DFT results

Calculations on a bismuth dopant on a selenium site (BiSe) in rhombohedral Rb2CdSe2O6 (No. 166) (substitution level 1/6) with r2SCAN+rVV10 yield a net spin moment of the cell of 1 μB and a largest spin moment on one atom of 0.242 μB.
Calculations on a neutral missing strontium atom (VSr) (5-fold site) in tetragonal Sr2ScO3F (No. 129) (28 atoms/cell) with DD-RSH-CAM yield a net spin moment of the cell of 2 μB.
With TM, we obtain for an oxygen dopant on a nitrogen site (ON) (4-fold site) in monoclinic LiCaMgSiN3 (No. 12) (substitution level 1/12) a net spin moment of the cell of 1 μB and a largest spin moment on one atom of 0.057 μB.
Calculations on a gallium dopant on a lead site (GaPb) in orthorhombic lead zirconate (No. 74) (substitution level 1/8) with r2SCAN yield a net spin moment of the cell of 1 μB.
Calculations on a neutral Ti-on-Li antisite in Li2BaTiO4 (I-42m) (32-atom cell) with DD-r2SCANH yield a net spin moment of the cell of 1 μB.
Calculations on a neutral missing gallium atom (VGa) (site 1 of 2) in orthorhombic Ga2AlN3 (No. 20) (48 atoms/cell) with r2SCAN yield a net spin moment of the cell of 3 μB and a largest spin moment on one atom of 0.544 μB.
With mTASK, we obtain for tetragonal Ca4Al5NiO13 (No. 112) (mid pair) a net spin moment of the cell of 6 μB and a largest spin moment on one atom of 2.110 μB.
With r2SCAN, we obtain for neutral thallium on the barium site (TlBa) in rhombohedral Ba2TlNbO6 (No. 148) (30 atoms/cell) a net spin moment of the cell of 1 μB and a largest spin moment on one atom of 0.227 μB.